Na2Li2NpO5 (Cm) | HISS | calculated bandgap energy 5.1 eV
Hf3N4 (Pnma) | evGW@r2SCAN | calculated bandgap energy 1.8 eV [experiment: Hf3N4 (cubic (c-Hf3N4), I-43d): band gap 1.8 eV]
NaCa3Bi2H (Immm) | HSE | calculated bandgap energy 1.5 eV
LaCdIn2Al4 (P4/mmm) | WC | calculated bandgap energy 0.0 eV
Y2CrMoCSi2(010) (Cm), d_slab = 7.4 Å | PBEsol+DMFT | calculated bandgap energy 0.0 eV
YAgS2 (C2/m), (100) surface, 13.0 Å film | r2SCAN+D3(BJ)-ATM+SOC | calculated bandgap energy 2.4 eV
Pb2CdSnSe4 (R3m) | SG4 | calculated bandgap energy 0.2 eV
VIr5(100) (Cmmm), d_slab = 3.8 Å | GGA-PBEsol | calculated bandgap energy 0.0 eV
Ta4PtNi(101) (P4/mcc), d_slab = 7.8 Å | BEEF-vdW | calculated bandgap energy 0.0 eV
SrHN(001) (Cmcm), d_slab = 16.3 Å | HISS | calculated bandgap energy 2.6 eV
RbScO2 (I-42d), (110) surface, 6.3 Å film | HISS | calculated bandgap energy 4.5 eV
WTaMoRu5 (Cm) | HISS | calculated bandgap energy 0.0 eV
ordered In0.5GaAl0.5O3(11-20) (R-3), d_slab = 5.2 Å | HSE | calculated bandgap energy 3.7 eV
PtSbSe(010) (Pmn21), d_slab = 10.3 Å | HSEsol | calculated bandgap energy 0.0 eV
VNbO4(010) (Pbcn), d_slab = 5.7 Å | HSE | calculated bandgap energy 1.7 eV
Hf6AgSb2(10-10) (P-62m), d_slab = 13.3 Å | HSE | calculated bandgap energy 0.0 eV